DFT results

| compound | symmetry | case | functional | principal ¹³C hyperfine value (smallest in size) [MHz] | principal ¹³C hyperfine value (middle in size) [MHz] | principal ¹³C hyperfine value (largest in size) [MHz] | core-polarization part of the isotropic ¹³C hyperfine coupling [MHz] |
|---|---|---|---|---|---|---|---|
| 4H-SiC | - | Mg replacing Si, 4H polytype, charge -1, spin 1/2, on the quasi-cubic site of Si, about Cs symmetry, nucleus: C with 4 Si at 1.88 to 1.90 Å, 2.88 Å from the atom with the most spin, mean of 2 alike | HSE | 4.83 | 5.03 | 26.0 | -7.75 |
| cubic C | Fd-3m | substitutional Cu atom, charge 0, spin 3/2, about Td symmetry, nucleus: C with 4 C at 1.53 to 1.55 Å, 3.92 Å from the atom with the most spin, mean of 12 alike | HSE | 7.50 | 7.55 | 12.0 | -1.34 |
| β-Si3N4 | P63/m | C on N's site, charge 0, spin 1/2, on the N site with 3 Si at a mean 1.73 Å, about C3h symmetry, nucleus: C with 3 Si at 1.81 Å, part of the defect and with the most spin | HSE | -8.39 | -8.39 | 188 | -74.9 |